Computed values

* aqueous [Fe(NH2OH)3(H2O)3]³⁺, octahedral, sextet, ligand bound by 3 O on N, protonated at amine N ×3; ligand, in any protonation state: hydroxylamine: ωB97M-V/SMD//B3LYP-D4 with no outer waters lowest Wiberg bond order from Fe to the ligand's O on N 0.39, highest Wiberg bond order from Fe to the ligand's O on N 0.40, Wiberg bond index (WBI) of the Fe–water bond 0.19